[r2SCAN meta-GGA] TiFe3Bi3CaO12 (R3, rhombohedral), at the lattice parameters of SrBi3Fe3TiO12: theoretical energy band gap = 1.15 eV
[TM] Sb2SSe2 (P-3m1, trigonal) (remark: doubtful: it includes the strain energy of another functional's geometry): enthalpy of formation = -0.29 eV atom⁻¹